Computed values

* InGaZnO$_4$ (amorphous, quench rate = 3 K/ps), O atom (bonded to 2 Ga and 1 Zn at 1.83 to 1.97 Å), quenched structure 8, no defects: LAK on r2SCAN geometries (remark: such values missed their lab check; a learned potential made the glass) NQCC C_Q for ¹⁷O 4.17 MHz